crystal	space group	functional	result
CsGeTe3Yb	Cmcm	r2SCAN+rVV10	electric field gradient (EFG) Vzz at cesium nuclei -1.86 ×10²¹ V/m²; Cs-site field-gradient asymmetry parameter 0.20; magnitude of the Cs quadrupole coupling constant 0.154 MHz; highest NQR transition frequency for Cs 0.033 MHz; electric field gradient (EFG) Vzz at germanium nuclei 4.87 ×10²¹ V/m²; Ge-site field-gradient asymmetry parameter 0.67
CoPt2Rh6	C2/m	r²SCAN	electric field gradient (EFG) Vzz at cobalt nuclei 4.57 ×10²¹ V/m²; Co-site field-gradient asymmetry parameter 0.35; magnitude of the Co quadrupole coupling constant 46.5 MHz; highest NQR transition frequency for Co 9.83 MHz
Pb2HgF6	Immm	r²SCAN	bulk modulus B 78 GPa
C9H12N2O5	P2_1	HSE06	computed min. direct gap 5.36 eV; bandgap calculated with spin–orbit coupling (SOC) 5.34 eV
CuZn3Ga	Cmcm	r²SCAN	electronic DOS at the Fermi energy 0.20 per eV per atom
NiRhGe2	Pmn21	r²SCAN	electric field gradient (EFG) Vzz at nickel nuclei 1.37 ×10²¹ V/m²; Ni-site field-gradient asymmetry parameter 0.22; magnitude of the Ni quadrupole coupling constant 5.37 MHz; highest NQR transition frequency for Ni 2.70 MHz; electric field gradient (EFG) Vzz at rhodium nuclei 3.93 ×10²¹ V/m²; Rh-site field-gradient asymmetry parameter 0.64
GaI6Pa	C2/m	r2SCAN+rVV10	V/N 42.8 Å^3/atom
CuHfP2	P4/nmm	r²SCAN	σ_abs/V for a small spherical nanoparticle in water at λ = 400–700 nm 13 μm²/μm³; σ_abs/V for a small spherical nanoparticle in water at λ = 700–1350 nm 4.9 μm²/μm³
BaPd4Si12	Im-3	r²SCAN	ε2 at 0.5 eV excluding the intraband (Drude) term 117; ε2 at 0.75 eV excluding the intraband (Drude) term 70; ε2 at 1 eV excluding the intraband (Drude) term 41; ε2 at 1.25 eV excluding the intraband (Drude) term 31; ε2 at 1.5 eV excluding the intraband (Drude) term 21; ε2 at 2 eV excluding the intraband (Drude) term 21
AgSe5Sr2Zr	Cmc2_1	r2SCAN+rVV10	V/N 25.6 Å^3/atom
LaMgZn2	Fm-3m	r²SCAN	real permittivity ε′ at 633 nm -12; absorptive part ε2 of the complex permittivity for 633 nm light 22
Ca2IrMg3	P6_3/mmc	r²SCAN	V/N 23.2 Å^3/atom
CaCu3MnRu3O12	R-3	r2SCAN+U	spin polarisation at the Fermi level 100 %
Ag2BaZn	R-3m	r²SCAN	N_5d(EF) of Ba in states/(eV·Ba atom) 0.77; N_4d(EF) of Ag in states/(eV·Ag atom) 0.038; N_3d(EF) of Zn in states/(eV·Zn atom) 0.005
Fe6O7F5	P1	r2SCAN+U	V/N 10.8 Å^3/atom
FePd9Sc2	P4/mmm	r²SCAN	N_3d(EF) of Sc in states/(eV·Sc atom) 0.39; N_3d(EF) of Fe in states/(eV·Fe atom) 0.52; N_4d(EF) of Pd in states/(eV·Pd atom) 0.50
FeLi2O6W	P1	r2SCAN+U	electron DOS effective mass 3.1 m₀; effective density of states in the conduction band at 300 K 1.4e+20 cm^-3; gap to the next-higher conduction band in the same spin channel 1.50 eV; effective hole mass 2.7 m₀; hole density-of-states effective mass 3.2 m₀; 300 K effective density of valence-band states NV 1.5e+20 cm^-3
Ag2BiLa5	I4/mcm	r²SCAN	electronic DOS at the Fermi energy 1.00 per eV per atom
Cs2F12LaMg3	R-3m	r²SCAN	minimum Mg–F interatomic distance 1.97 Å; minimum La–F interatomic distance 2.38 Å; minimum Cs–F interatomic distance 2.94 Å
ordered Rb0.5K0.5OH	I4/m	r2SCAN + spin-orbit coupling	valence-band spin splitting 0.00 meV; coefficient α of the SOC-induced valence-band spin splitting 0.00 eV Å; conduction-band spin splitting Δc 0.00 meV; conduction-band spin-splitting constant α 0.00 eV Å
Ag2Hf(PO4)2	P-3	r²SCAN	rigidity modulus 18.1 GPa; Young modulus 50.2 GPa; ν 0.39; theoretical density 5.27 g/cm³; bulk modulus of elasticity 69.7 GPa; universal anisotropy index (5G_V/GR + KV/KR − 6) 3.8
Ge2NiSiSr	I4mm	r²SCAN	formation enthalpy -0.44 eV/atom
ScFeB4	Pbam	r²SCAN	optical reflectivity R at 450 nm 44 %; optical reflectivity R at 550 nm 43 %; optical reflectivity R at 633 nm 48 %; optical reflectivity R at 650 nm 48 %
Cu2RuSc8	C2/m	r²SCAN	lightness (L*) 76; a* (CIELAB colour) 2; b* coordinate in CIELAB colour space 2; chroma C* 2